compound; system; method; remark; result
clean TiN(100); "reaction [C11H19O2]* + Mo(CO)6 → [C11H19O2]Mo(CO)5* + CO at a full inhibitor layer of 2,2,6,6-tetramethyl-3,5-heptanedione (enol) (bound by Hthd → C11H19O2* + ½ H2; 1.7 per nm²), 1.78 nm² cell"; rev-vdW-DF2//r2SCAN+rVV10; "not checked against measurements; from a constrained structure, not a true saddle; its electronic state is in doubt"; activation barrier (from the adsorbed state) 2.57 eV
amorphous HfO₂ film surface with an areal OH density of 6.7/nm²; "reaction C2H5S2* → C2H4S + S* + H* at a full inhibitor layer of 1,2-ethanedithiol (bound by ethanedithiol + OH* → C2H5S2* + H2O; 3.3 per nm²), 1.19 nm² cell"; HSE06-D3(BJ)//r2SCAN+rVV10; "r2SCAN+rVV10 missed its lab check on layers' densities and losses; one patch of a glass that a learned potential made"; "activation barrier 2.30 eV; reaction energy (to the adsorbed products) 0.97 eV; reaction energy (to the separated products) 1.86 eV; desorption energy of the gaseous product 0.89 eV"
amorphous SiO₂ film surface with an areal OH density of 4.1/nm²; reaction O-H* + Co(iPr-amd)2 → O-Co(iPr-amd)* + HiPr-amd (Co(iPr-amd)2 = bis(N,N'-diisopropylacetamidinato)cobalt), 1.45 nm² cell; ωB97M-V//r2SCAN+rVV10; "r2SCAN+rVV10 missed its lab check on barriers; from a constrained structure, not a true saddle; one patch of a glass that a learned potential made; the slab has a lower form"; "activation barrier (from the adsorbed state) 0.61 eV; transition-state energy (relative to the separated reactants) -0.97 eV"